Computed values

When HgZn3Cu2B2Se8 (C2, monoclinic) is calculated with r²SCAN, the average volume per atom is 20 Å^3/atom.
When a substitutional Zn impurity at the Pd site (ZnPd) in AgPdSrGe2 (I-4m2, tetragonal) (site fraction 1/5) is calculated with SOGGA, the near-Fermi-level density of states (DOS, window half-width ≈ 0.4 eV) is 0.412 states/eV per atom.
We ran r²SCAN on the (010) surface plane of Zn5RhY6 (Cmmm, orthorhombic) (d_slab = 7.4 Å) and found that its near-Fermi-level density of states (DOS, window half-width ≈ 0.2 eV) is 0.813 states/eV per atom.
When RhNbP (Pnma, orthorhombic) is calculated with PET-MAD-S 1.6 (machine-learned potential), the B0 is 205 GPa.